First-principles data

[TASK] ordered Hg0.5Zn0.5SnO3 (R3), (0001) biaxial strain, ε = +2.4% (remark: doubtful): hole eff. mass (directional harmonic avg.) = 3.819 m_0
[PBE+U] Ti2CaPbO6 (I-42m) (remark: doubtful): hole eff. mass (directional harmonic avg.) = 1.368 m_0